r²SCAN run on CaRhAs2 [I4/mmm] finished: unscreened Drude ħω_p = 4.79 eV, minimum unscreened plasma energy over polarizations = 1.41 eV, lowest plasmon energy = 16.34 eV, plasmonic FOM (−Re ε/Im ε) at 633 nm = 0.20, solar absorptance of an opaque sample = 41 %, daylight transmission at 10 nm thickness = 33 %
r²SCAN run on Zr2S3 [No. 163] finished: unscreened Drude ħω_p = 2.85 eV, minimum unscreened plasma energy over polarizations = 1.48 eV, lowest plasmon energy = 19.68 eV, plasmonic FOM (−Re ε/Im ε) at 633 nm = 0.25, solar absorptance of an opaque sample = 59 %, daylight transmission at 10 nm thickness = 72 %
r²SCAN run on TiVMo14 [No. 65] finished: unscreened Drude ħω_p = 7.01 eV, minimum unscreened plasma energy over polarizations = 6.69 eV, lowest plasmon energy = 11.14 eV, plasmonic FOM (−Re ε/Im ε) at 633 nm = 0.07, solar absorptance of an opaque sample = 33 %, daylight transmission at 10 nm thickness = 14 %
r2SCAN+U run on Sr2NiReO6 [No. 87] finished: unscreened Drude ħω_p = 1.43 eV, minimum unscreened plasma energy over polarizations = 1.24 eV, lowest plasmon energy = 0.90 eV, optical transparency window width ΔE above the plasmon = 2.39 eV, solar absorptance of an opaque sample = 82 %, daylight transmission at 10 nm thickness = 90 %
r²SCAN run on PdSb2 [Pnnm] finished: unscreened Drude ħω_p = 4.42 eV, minimum unscreened plasma energy over polarizations = 4.12 eV, lowest plasmon energy = 16.13 eV, solar absorptance of an opaque sample = 40 %, daylight transmission at 10 nm thickness = 13 %, energy width ΔE of the hyperbolic window = 0.00 eV
r²SCAN run on Mg4Ag3Ga2 [No. 12] finished: unscreened Drude ħω_p = 6.30 eV, minimum unscreened plasma energy over polarizations = 5.59 eV, lowest plasmon energy = 10.55 eV, plasmonic FOM (−Re ε/Im ε) at 633 nm = 0.96, solar absorptance of an opaque sample = 21 %, daylight transmission at 10 nm thickness = 18 %
r²SCAN run on YPd2In7 [No. 139] finished: unscreened Drude ħω_p = 5.28 eV, minimum unscreened plasma energy over polarizations = 4.27 eV, lowest plasmon energy = 12.02 eV, plasmonic FOM (−Re ε/Im ε) at 633 nm = 0.47, solar absorptance of an opaque sample = 32 %, daylight transmission at 10 nm thickness = 18 %
r²SCAN run on CsRh2As2 [No. 139] finished: unscreened Drude ħω_p = 3.27 eV, minimum unscreened plasma energy over polarizations = 1.36 eV, solar absorptance of an opaque sample = 62 %, daylight transmission at 10 nm thickness = 34 %, mean interband ε″ (800–2500 nm) = 7.8
r²SCAN run on Ti2Au3Zn3 [R3m] finished: unscreened Drude ħω_p = 3.37 eV, minimum unscreened plasma energy over polarizations = 3.14 eV, lowest plasmon energy = 12.77 eV, solar absorptance of an opaque sample = 47 %, daylight transmission at 10 nm thickness = 36 %, energy width ΔE of the hyperbolic window = 0.00 eV
r²SCAN run on Y6AlS4 [No. 63] finished: unscreened Drude ħω_p = 2.31 eV, minimum unscreened plasma energy over polarizations = 1.71 eV, lowest plasmon energy = 15.11 eV, plasmonic FOM (−Re ε/Im ε) at 633 nm = 0.52, solar absorptance of an opaque sample = 45 %, daylight transmission at 10 nm thickness = 46 %
r²SCAN run on ScTi2Nb [No. 123] finished: unscreened Drude ħω_p = 3.26 eV, minimum unscreened plasma energy over polarizations = 2.99 eV, lowest plasmon energy = 12.89 eV, solar absorptance of an opaque sample = 41 %, daylight transmission at 10 nm thickness = 24 %, energy width ΔE of the hyperbolic window = 0.00 eV
r²SCAN run on Ca2IrInC [No. 123] finished: unscreened Drude ħω_p = 4.22 eV, minimum unscreened plasma energy over polarizations = 3.87 eV, lowest plasmon energy = 9.33 eV, plasmonic FOM (−Re ε/Im ε) at 633 nm = 0.08, solar absorptance of an opaque sample = 43 %, daylight transmission at 10 nm thickness = 29 %